PBEsol gives a (010) slab of CoPt6Ni5 [Cmmm] (5.7-Å-thick slab) a net moment of 0.7 μB per atom.

PBEsol gives a (100) slab of Ti3Se [I-4] (10.1-Å-thick slab) a work function of 3.4 eV.

HSE06 gives SrMg2Rh2 [P4/mbm] a theoretical band gap of 0.0 eV.

PBEsol gives La10N2O4Se7S [Cm] a volume of 23 Å³ per atom.